r2SCAN+rVV10 predicts that P3̄m1 ZrSe₂(0001) grown on Pm3̄m RbAu(110) has a work of separation of 0.409 J/m², a shortest distance across of 2.90 Å and an interface dipole of 1.72 eV.

r2SCAN+rVV10 gives Pnma LaInO₃(100) grown on P4₂/mnm SnO₂(100) a work of separation of 2.13 J/m², a shortest distance across of 2.03 Å and an interface dipole of -2.23 eV.

r2SCAN+rVV10 gives Pm3̄n Cr₃Si(100) grown on Fm3̄m Cu(100), coincidence cell 4 a work of separation of 3.84 J/m², a shortest distance across of 2.26 Å and a contact potential of -0.454 eV.

r2SCAN+rVV10 predicts that I4/mcm W₂B(001) grown on P6₃/mmc Dy(101̄0), coincidence cell 2 has a work of separation of 3.52 J/m², a shortest distance across of 2.79 Å and a contact potential of 1.73 eV.

r2SCAN+rVV10 predicts that Pm-3m ZrIr3(100) on Fm-3m TiC(100) has a work of separation of 3.90 J/m², a shortest distance across of 2.05 Å and a contact potential of 0.497 eV.

r2SCAN+rVV10 gives Fm-3m Cu(110) on P2/c Lu2WO6(100), fit 3 (remark: this method failed a lab check: work of separation) a work of separation of 1.23 J/m².

r2SCAN+rVV10 predicts that Fm3̄m Ag(100) grown on P6₃/mmc Sr(101̄0), coincidence cell 4 has a work of separation of 1.53 J/m², a shortest distance across of 2.88 Å and a contact potential of 1.67 eV.

r2SCAN+rVV10 predicts that F4̄3m CuBr(110) grown on F4̄3m GaP(110) has a work of separation of 1.15 J/m², a shortest distance across of 2.16 Å and an interface dipole of -0.143 eV.

r2SCAN+rVV10 gives Pmn21 Ag3PSe4(010) on P41212 TeO2(110) a work of separation of 0.417 J/m², a shortest distance across of 2.37 Å and an interface dipole of 0.423 eV.

r2SCAN+rVV10 gives P-3m1 PtSe2(0001) on P41212 MgAs4(100) (remark: this method failed a lab check: work of separation) a work of separation of 0.269 J/m².

r2SCAN+rVV10 predicts that Pm3̄m RuAl(111) grown on P3̄m1 SnS₂(0001) (remark: this method failed a lab check: work of separation) has a work of separation of 2.27 J/m².

r2SCAN+rVV10 gives Pm3̄m AuZn(110) grown on P6/mmm SrPd₅(101̄0) a work of separation of 3.12 J/m², a shortest distance across of 2.39 Å and a contact potential of -0.413 eV.

r2SCAN+rVV10 gives Cmcm ScGe(010) grown on P4₂/mbc PdSe(001) (remark: this method failed a lab check: work of separation) a work of separation of 2.20 J/m².

r2SCAN+rVV10 gives F4̄3m ZnTe(111)A grown on R3̄m Bi₄Te₃(101̄4), coincidence cell 2 a work of separation of 0.699 J/m², a shortest distance across of 2.65 Å and an interface dipole of 0.519 eV.

r2SCAN+rVV10 gives Fm3̄m Tl₂PtCl₆(111) grown on P6₃/mmc MoSe₂(0001) a work of separation of 0.352 J/m², a shortest distance across of 3.67 Å and an interface dipole of 0.151 eV.

r2SCAN+rVV10 predicts that Pnnm NiSb₂(010) grown on Pnma Cr₃C₂(001) has a work of separation of 2.32 J/m², a shortest distance across of 2.37 Å and a contact potential of -0.118 eV.

r2SCAN+rVV10 predicts that Pa3̄ RuSe₂(100) grown on I4̄ ZnIn₂Te₄(100) has a work of separation of 0.747 J/m², a shortest distance across of 2.54 Å and an interface dipole of -0.300 eV.

r2SCAN+rVV10 gives F4̄3m AlP(110) grown on Cmcm AgCuS(010) a work of separation of 1.13 J/m², a shortest distance across of 2.21 Å and an interface dipole of -0.507 eV.

r2SCAN+rVV10 gives C2/m CuAl(001) grown on I4/mcm Ni₂B(101) a work of separation of 3.85 J/m², a shortest distance across of 2.20 Å and a contact potential of -0.973 eV.

r2SCAN+rVV10 predicts that P3̄1m Ta₂N(0001) grown on Pm3̄m HoMg(111) has a work of separation of 3.12 J/m², a shortest distance across of 2.18 Å and a contact potential of 2.01 eV.

r2SCAN+rVV10 predicts that P-3m1 Sc2C(01-11) on R-3m CuInO2(01-12) (remark: this method failed a lab check: work of separation) has a work of separation of 5.41 J/m².

r2SCAN+rVV10 predicts that I4/mmm In(110) grown on F4̄3m NiMnSb(110), coincidence cell 4 has a work of separation of 1.46 J/m², a shortest distance across of 2.48 Å and a contact potential of -0.514 eV.

r2SCAN+rVV10 predicts that P4/nmm LaCuOSe(100) grown on I4̄2d AgInSe₂(110) has a work of separation of 0.621 J/m², a shortest distance across of 2.14 Å and an interface dipole of -1.33 eV.

r2SCAN+rVV10 predicts that P6₃/mmc MoTe₂(0001) grown on Pnnm CaCl₂(010) has a work of separation of 0.175 J/m², a shortest distance across of 3.53 Å and an interface dipole of -0.498 eV.

r2SCAN+rVV10 predicts that P3̄m1 Cs₂PtC₂(101̄0) grown on F4̄3m BeTe(110) has a work of separation of 0.230 J/m², a shortest distance across of 3.85 Å and an interface dipole of -1.49 eV.

r2SCAN+rVV10 gives Fm3̄m HfC(100) grown on Fm3̄m Rh(111) a work of separation of 3.47 J/m², a shortest distance across of 2.09 Å and a contact potential of -1.04 eV.

r2SCAN+rVV10 gives R3̄m Bi(0001) grown on Fd3̄m MgAl₂O₄(111) (remark: this method failed a lab check: work of separation) a work of separation of 1.31 J/m².

r2SCAN+rVV10 predicts that I4/mmm In(101) grown on P6/mmm HfB₂(101̄1) has a work of separation of 1.93 J/m², a shortest distance across of 2.34 Å and a contact potential of -0.386 eV.

r2SCAN+rVV10 gives P6₃/mmc Zr(101̄1) grown on I4̄2m Zr₃GeO₈(101), coincidence cell 2 (remark: this method failed a lab check: work of separation) a work of separation of 2.77 J/m².

r2SCAN+rVV10 predicts that Fm3̄m Al(110) grown on Pm3̄m RuAl(110), coincidence cell 4 has a work of separation of 3.55 J/m², a shortest distance across of 2.37 Å and a contact potential of -0.632 eV.

r2SCAN+rVV10 predicts that Cmcm ScGe₂(010) grown on Fm3̄m CeO₂(110) (remark: this method failed a lab check: work of separation) has a work of separation of 2.78 J/m².

r2SCAN+rVV10 predicts that P4/mmm MnGa(101) grown on C2/c CaAl₄O₇(100) (remark: this method failed a lab check: work of separation) has a work of separation of 0.747 J/m².